{"formula": "YOBr (yttrium oxybromide)", "sg": "P4/nmm, #129", "case": "temperature: 300", "xc": "r2SCAN+rVV10", "largest principal value of the lattice thermal conductivity tensor at 300 K from r²SCAN with van der Waals interactions [W m-1 K-1]": 8.3, "isotopically pure average lattice thermal conductivity at 300 K (r2SCAN, BTE) [W m-1 K-1]": 5.97, "Γ_4ph/Γ_total of heat-carrying phonons at 300 K (r2SCAN, BTE) [%]": 11, "phonon mean-free-path at a normalised accumulated thermal conductivity of 0.5 at 300 K (Peierls–Boltzmann equation, r²SCAN) [nm]": 9.9}
{"formula": "ClErO", "sg": "R-3m, #166", "case": "temperature: 300", "xc": "r2SCAN+rVV10", "largest principal value of the lattice thermal conductivity tensor at 300 K from r²SCAN with van der Waals interactions [W m-1 K-1]": 20.0, "isotopically pure average lattice thermal conductivity at 300 K (r2SCAN, BTE) [W m-1 K-1]": 14.20, "phonon mean-free-path at a normalised accumulated thermal conductivity of 0.5 at 300 K (Peierls–Boltzmann equation, r²SCAN) [nm]": 46.5}
{"formula": "Tm2PtO2S2Cl2", "sg": "P-3m1", "case": "temperature: 300", "xc": "r2SCAN+rVV10", "largest principal value of the lattice thermal conductivity tensor at 300 K from r²SCAN with van der Waals interactions [W m-1 K-1]": 54.4, "isotopically pure average lattice thermal conductivity at 300 K (r2SCAN, BTE) [W m-1 K-1]": 37.44, "Γ_4ph/Γ_total of heat-carrying phonons at 300 K (r2SCAN, BTE) [%]": 5, "phonon mean-free-path at a normalised accumulated thermal conductivity of 0.5 at 300 K (Peierls–Boltzmann equation, r²SCAN) [nm]": 166.0, "a-axis lattice thermal conductivity at 300 K (r2SCAN, phonon BTE) [W m-1 K-1]": 54.40, "κ_lat,b (300 K, BTE, r2SCAN) [W m-1 K-1]": 54.40}
{"formula": "BrSY", "sg": "Pmmn, #59", "case": "temperature: 300", "xc": "r2SCAN+rVV10", "largest principal value of the lattice thermal conductivity tensor at 300 K from r²SCAN with van der Waals interactions [W m-1 K-1]": 5.4, "isotopically pure average lattice thermal conductivity at 300 K (r2SCAN, BTE) [W m-1 K-1]": 3.60, "Γ_4ph/Γ_total of heat-carrying phonons at 300 K (r2SCAN, BTE) [%]": 23, "phonon mean-free-path at a normalised accumulated thermal conductivity of 0.5 at 300 K (Peierls–Boltzmann equation, r²SCAN) [nm]": 12.0}